Calculated properties

Q: What does DFT-HSE06 give for a neutral Ti vacancy (site 2 of 2) in Ti3TaNb2Ru6 (P-3m1) (36-atom cell, from the pure elements) (remark: doubtful: it includes the strain energy of another functional's geometry)?
A: The ΔE<sub>f</sub> is 1.75 eV.

Q: What does vdW-DF3-opt2 give for a neutral Te vacancy (V<sub>Te</sub>) in a sheet of Ga<sub>2</sub>TeSe (supercell size: 32 atoms, reference: pure elements) (remark: doubtful: it includes the strain energy of another functional's geometry)?
A: The ΔE<sub>f</sub> is 2.02 eV.